* O vacancy with added NH near the interface of SiO2 on Si(001) (model 2), in the amorphous SiO2, 5.2 Å away from interface 1: HSE (remark: one site in one model; shallow levels aren't counted) stable charge state throughout the Si band gap 0.00 e
* missing oxygen atom with 2 added fluorine atoms near the Si(001)/Si4O5N2 interface, in the amorphous Si4O5N2, 4.7 Å away from interface 1: HISS (remark: one site in one model; shallow levels aren't counted; its depth differs with its charge) stable charge state throughout the Si band gap 0.00 e
* regular Si atom (as a self-trapping site) near the interface of La-doped HfO2/SiO2 on Si(001), 1.6 Å into the amorphous SiO2 from interface 2, the first interface of SiO2 with HfO2, at a site bonded to 4 O: r²SCAN (remark: one site in one model; shallow levels aren't counted) stable charge state throughout the Si band gap 0.00 e
* C_Si point defect near the HfO2/Si(001) interface, in the silicon, 3.2 Å away from interface 1 with HfO2, top (001) face: HSE (remark: one site in one model; shallow levels aren't counted) stable charge state throughout the Si band gap 0.00 e